DFT results

diamond-cubic Ge (Fd-3m), Ir on Ge's site, charge -1, no free-carrier scattering, 1e20 defects/cm³ by r²SCAN + T-matrix and Boltzmann transport (remark: this method missed its lab check on dopants that give free carriers; rough, as its electronic state depends on the k-points) -> lattice thermal conductivity κL at room temperature in the mass-only approximation for defect scattering 40.1 W/(m·K), LTC at room temperature with the defect modelled solely by changes in interatomic force constants 23.5 W/(m·K)
zinc-blende Ge0.5Si0.5, Au atom occupying a Si lattice site, ordered host, 1×10²⁰ defects per cm³ in charge state +1, excluding free-carrier scattering by HSE06 (partly with r²SCAN force constants) + T-matrix and Boltzmann transport (remark: the same calculation in r2SCAN missed its lab check on dopants that give free carriers; rough, as its electronic state depends on the k-points; the real, disordered material conducts heat much less well; rough, as an atom is too loosely held to be harmonic; the force constants are rough) -> κL (300 K, boundary MFP 20 nm) 6.64 W/(m·K), κL (300 K, boundary MFP 100 nm) 11.2 W/(m·K), κL (300 K, boundary MFP 1000 nm) 14.1 W/(m·K)